CePtSi (I41md): theory against experiment

Lattice constant c: expt.: 14.484 Å (LaPtSi type) | calculated: r²SCAN 14.65 Å; PBEsol 14.64 Å
Band gap: expt.: 0 eV (a metal, no gap) | calculated: rVV10+SOC 0.00 eV; HSE12s 0.00 eV; r²SCAN+rVV10 0.00 eV; rev-vdW-DF2 0.00 eV; TM 0.00 eV; HSE06 0.00 eV; GAM 0.00 eV; optB86b-vdW 0.00 eV; r²SCAN 0.00 eV; PBEsol 0.00 eV; OFR2 0.00 eV; PBE 0.00 eV
Lattice constant a: expt.: 4.202 Å (LaPtSi type) | calculated: r²SCAN 4.122 Å; PBEsol 4.071 Å